Computed values

According to r2SCAN+U, the (-111) surface of Ca2Fe3O8 (P-1) (ending in O over O and O) has a Fe magnetic moment (topmost sites, within atomic spheres) of 3.08 μ_B.
At the r2SCAN meta-GGA level, ZrCu<sub>4</sub>Ag(100) (F-43m) (outermost layer 2 Cu, subsurface Zr) shows a WF of 4.5 eV.
At the HSE06 hybrid DFT level, the point defect H<sub>i</sub> in Sn(SO<sub>3</sub>)<sub>2</sub> (P2<sub>1</sub>/c) shows a charge-state transition level (-1/+1) referenced to the VBM of 3.04 eV and a charge-state transition level (-1/+1) under the CBM of 1.34 eV.
According to r2SCAN meta-GGA, tetragonal LaC<sub>2</sub>(001) (I4/mmm) (outermost layer C, subsurface La) has a C surface-atom displacement along the outward normal, referenced to the slab center of -0.03 Å.
According to r2SCAN with HSE06 band edges, N on Se's site in CuMg2AlSe4 (I-42m) (remark: further charges may be stable) has a ZPL position for electron capture by a center of charge 0 of 1.97 eV, a Franck–Condon relaxation energy on electron trapping by the 0 charge state of 0.27 eV, an average phonon energy for electron capture in charge state 0 of 50 meV, a configuration-coordinate crossing-point barrier for electron capture by the 0 charge state of 2.74 eV, a luminescence band maximum for radiative capture of an electron by the defect with charge 0 of 1.71 eV and an emission FWHM at 300 K for electron capture in charge state 0 of 0.31 eV.
According to r2SCAN+rVV10, the (110) surface of Hg4Se3S (Pmn21) (ending in HgS over HgSe) has a surface formation energy of 0.2 J/m^2.
According to HSE06 hybrid DFT, the point defect Lu<sub>i</sub> in Lu<sub>3</sub>ScO<sub>6</sub> (R-3) has a charge-state transition level (-1/0) referenced to the VBM of 5.75 eV and a charge-state transition level (-1/0) under the CBM of 0.20 eV.
At the r2SCAN meta-GGA level, a dilute Si solute in MnCu3 (Pm-3m) (remark: it replaces Cu) shows a dissolution energy at saturation of 0.24 eV, a ΔV of -0.8 Å³ per solute atom and a solute magnetic moment of 0.1 μ_B.
At the r2SCAN+rVV10 with HSE06 band edges level, the point defect Co<sub>Cu</sub> in Cu<sub>2</sub>CdGeTe<sub>3</sub>S (Cm) (remark: further charges may be stable) shows a charge-state transition level (0/+1) referenced to the VBM of 0.38 eV and a charge-state transition level (0/+1) under the CBM of 0.38 eV.
According to r2SCAN with HSE06 band edges, the point defect Si<sub>Ga</sub> in ordered Ga<sub>0.5</sub>Al<sub>0.5</sub>P (I-42d) has a charge-state transition level (0/+1) referenced to the VBM of 2.24 eV and a charge-state transition level (0/+1) under the CBM of 0.05 eV.
At the r2SCAN meta-GGA level, ordered W<sub>0.75</sub>Mo<sub>0.25</sub>(100) (Fm-3m) (outermost layer WMo, subsurface 2 W and, on the other side, outermost layer 2 W, subsurface WMo) shows a γ<sub>avg</sub> of 4.19 J/m^2 and an average isotropic surface stress (positive = tensile) of 2.6 N/m.
At the HSE06 hybrid DFT level, the point defect Li<sub>i</sub> in diamond (C) (remark: further charges may be stable) shows a full width at half maximum of the emission band at 300 K for hole capture at charge 0 of 0.81 eV.
According to r2SCAN with HSE06 band edges, the point defect N<sub>O</sub> in SrTiO<sub>3</sub> (Imma) (8g (0.25, 0.51, 0.25)) (remark: further charges may be stable; By its imaginary polar vibration the perfect crystal would distort at 0 K, and these numbers are for the undistorted form) has a charge-state transition level (+2/+3) referenced to the VBM of 1.11 eV, a charge-state transition level (+2/+3) under the CBM of 2.27 eV, a charge-state transition level (-1/+2) referenced to the VBM of 1.50 eV and a charge-state transition level (-1/+2) under the CBM of 1.88 eV.
According to r2SCAN meta-GGA, the (W<sub>Hf</sub> + Y<sub>Hf</sub>) complex in ordered Hf<sub>0.5</sub>Zr<sub>0.5</sub>O<sub>2</sub> (Pc) (ordered alloy phase) has a charge-state transition level (0/+1) referenced to the VBM of 2.65 eV, a charge-state transition level (-1/0) referenced to the VBM of 3.00 eV and a charge-state transition level (-2/-1) referenced to the VBM of 4.11 eV.
According to r2SCAN meta-GGA, ZrFe<sub>6</sub>Ge<sub>6</sub>(0001) (P6/mmm) (outermost layer a half-occupied layer of Ge, subsurface Ge) has a surface formation energy of 1.4 J/m^2.
At the r2SCAN with HSE06 band edges level, the point defect Ag<sub>Ga</sub> in AgGaGeS<sub>4</sub> (I-4) (remark: further charges may be stable) shows an unpaired electron count at charge +2 of 0.00, an unpaired electron count at charge 0 of 2, an unpaired electron count at charge -1 of 1 and an unpaired electron count at charge -2 of 0.00.
At the r2SCAN meta-GGA level, the interchange of one Pd atom and one Te atom in kotulskite (PdTe) (P6<sub>3</sub>/mmc) (charge: 0) shows a formation energy of a close antisite pair of 2.77 eV.
At the r2SCAN+rVV10 on a learned potential's paths level, K migration by the vacancy mechanism in K2S3 (Cmc21) (charge: 1, path: the easiest) shows an E<sub>m</sub> of 0.31 eV.
According to HSE06 hybrid DFT, Rb<sub>2</sub>MoS<sub>4</sub>(001) (Pnma) (outermost layer Rb, subsurface 2 S, from the bulk band edges) has an E<sub>vac</sub> − E<sub>CBM</sub> of 3.2 eV.
According to r2SCAN+rVV10, an electron trapped by its own lattice distortion in ordered In<sub>0.5</sub>Al<sub>0.5</sub>Sb (P-4m2) (remark: no self-trapped carrier was found) has an energy gain of the trapped state over the delocalized state of 0.00 eV.
At the HSE06 hybrid DFT level, the point defect H<sub>i</sub> in AgCd<sub>2</sub>GaS<sub>4</sub> (I-42m) shows a charge-state transition level (0/+1) referenced to the VBM of 2.07 eV, a charge-state transition level (0/+1) under the CBM of 0.03 eV, a charge-state transition level (-1/0) referenced to the VBM of 2.08 eV and a charge-state transition level (-1/0) under the CBM of 0.02 eV.
At the r2SCAN meta-GGA level, RbScO<sub>2</sub>(10-11) (R-3m) (outermost layer a half-occupied layer of Rb, subsurface O, from the bulk band edges) shows an ionization energy of 2.4 eV.
At the r2SCAN with HSE06 band edges level, the point defect C<sub>N</sub> in Sr<sub>7</sub>GeN<sub>6</sub> (Pbcn) (crystallographic site 8d, x/a = 0.04, y/b = 0.4, z/c = 0.36) shows an unpaired electron count at charge +1 of 2, an unpaired electron count at charge 0 of 1 and an unpaired electron count at charge -1 of 0.00.
At the r2SCAN with HSE06 band edges level, the point defect Li<sub>Mg</sub> in CaFe2O4-type MgAl<sub>2</sub>O<sub>4</sub> (at the allowed chemical potentials that minimize its formation energy) (remark: further charges may be stable) shows a defect formation energy with E<sub>F</sub> halfway between the VBM and CBM of -0.73 eV.